Crystal & System & Theory & Remark & Result \\
\hline
tin substituting for gallium together with added hydrogen near the amorphous HfO$_2$/amorphous InGa$_3$Zn$_2$O$_8$ interface & depth in a-InGa$_3$Zn$_2$O$_8$ = 1.4 Å, relative to interface 1 & HISS & one site in one model; one charge is only metastable; the passivant doesn't stay bonded at the defect; includes a wider rearrangement of the stack; the same calculation in HSE06 missed its lab check & (+2/+1) charge transition level above the a-InGa$_3$Zn$_2$O$_8$ VBM 5.25 eV \\
vacant O site near the boundary between non-crystalline Al$_2$O$_3$ and non-crystalline InGa$_3$Zn$_2$O$_8$ & z = 5.2 Å into a-Al$_2$O$_3$ (z = 0 at interface 1), bonding neighbors: 4 Al & DFT-HSE06 & one site in one model; one charge is only metastable; this method missed its lab check & (+1/0) charge transition level above the a-InGa$_3$Zn$_2$O$_8$ VBM 3.63 eV; depth of the (+1/0) defect level below the conduction band edge of amorphous InGa$_3$Zn$_2$O$_8$ -0.77 eV; (+1/0) charge transition level above the a-Al$_2$O$_3$ VBM 3.28 eV; depth of the (+1/0) defect level below the conduction band edge of amorphous Al$_2$O$_3$ 2.16 eV \\